DFT results

r2SCAN with semicore states predicts that a Zn atom (bonded to 4 O at 1.90 to 2.14 Å) in amorphous In-Zn-O with In:Zn = 2:1 (undefected host, quenched structure no. 1) (remark: such values missed their lab check; a learned potential made the glass) has a quadrupole coupling C_Q of ⁶⁷Zn of -26.0 MHz.
transition-state theory on r2SCAN+rVV10 predicts that the reaction HfCp(NMe2)3 → Hf(C5H5)(NMe2)2* + NMe2* (HfCp(NMe2)3 = (cyclopentadienyl)tris(dimethylamido)hafnium) at a full inhibitor layer of octylphosphonic acid (bound by OctPO3H2 → PC8H18O3* + ½ H2; 5.4 per nm²), less one molecule per cell, on bare W(110) (1.48 nm² cell, gas at 10 Pa) (remark: not checked against measurements; a surface atom is drawn up, over an unknown barrier; from a constrained structure, not a true saddle; the final products' energy is unknown; the inhibitors move aside, over an unknown barrier; the reference layer relaxed to a lower form; with estimated vibrations) has a log10 of the net rate per site in s⁻¹, ignoring competing reactions (150 °C) of -110.6, a log10 of the net rate per site in s⁻¹, ignoring competing reactions (250 °C) of -90.8 and a log10 of the net rate per site in s⁻¹, ignoring competing reactions (350 °C) of -77.4.